First-principles data

monoclinic ZrO₂ (P2₁/c), defect pair of a Si atom occupying a Zr lattice site and a Ti atom occupying a Zr lattice site (Si(Zr)–Ti(Zr)) / HSE06 (remark: some electrons of Si_Zr–Ti_Zr(-3) may be the host's own; some electrons of Si_Zr(-2) may be the host's own) / binding energy (positive if they attract) (Fermi level at the conduction band's bottom): -0.16 eV